Crystal; System; Functional; Remark; Result
gaseous TaEt; name: ethyltantalum; r2SCAN-D4//ωB97X-D3(BJ); -; electronic energy of the quintet relative to the triplet 0.01 eV
gaseous Ta(SH); name: (sulfanyl)tantalum; ωB97M-V//ωB97X-D3(BJ); a ground state's spin is unsure; electronic energy of the quintet relative to the triplet 0.30 eV
gaseous MoMe(CO)2⁺; triplet, cation of: dicarbonyl(methyl)molybdenum; B2GP-PLYP-D3(BJ)//ωB97X-D3(BJ); -; electronic energy of the quintet relative to the triplet 0.35 eV
gaseous RuCl2(NH2)⁺; triplet, cation of: amidodichlororuthenium; PBE0-D3(BJ)//ωB97X-D3(BJ); -; electronic energy of the quintet relative to the triplet 0.31 eV
gaseous OsI3⁺; triplet, cation of: osmium triiodide; PBE0-D3(BJ)//ωB97X-D3(BJ); -; electronic energy of the quintet relative to the triplet 0.18 eV
gaseous MoCpMe; name: (cyclopentadienyl)(methyl)molybdenum; B2GP-PLYP-D3(BJ)//ωB97X-D3(BJ); -; electronic energy of the quintet relative to the triplet 0.43 eV
gaseous Mo(allyl)2; name: bis(allyl)molybdenum; PBE0-D3(BJ)//ωB97X-D3(BJ); a ground state's spin is unsure; "electronic energy of the quintet relative to the triplet 0.22 eV; electronic energy of the singlet relative to the triplet 0.34 eV"
gaseous Mo(NtBu); name: (tert-butylimido)molybdenum; B2GP-PLYP-D3(BJ)//ωB97X-D3(BJ); "a ground state's spin is unsure; spin-contaminated"; electronic energy of the quintet relative to the triplet 0.27 eV